removal of one oxygen atom from an isolated BiOCl molecule to leave BiCl
functional: B2GP-PLYP-D3(BJ)//ωB97X-D3(BJ)
remark: not checked against measurements
bond dissociation energy D_0: 3.54 eV

gas-phase dissociation ZrCpF3 → ZrF3 + Cp
functional: B2GP-PLYP-D3(BJ)//ωB97X-D3(BJ)
remark: not checked against measurements
bond dissociation energy D_0: 4.31 eV

removal of one bromine atom from an isolated CoOBr molecule to leave CoO
functional: ωB97M-V//ωB97X-D3(BJ)
remark: not checked against measurements
bond dissociation energy D_0: 3.30 eV

the gas-phase dissociation ReO3(NH2) → ReO3 + NH2
functional: ωB97M-V//ωB97X-D3(BJ)
remark: not checked against measurements
bond dissociation energy D_0: 3.94 eV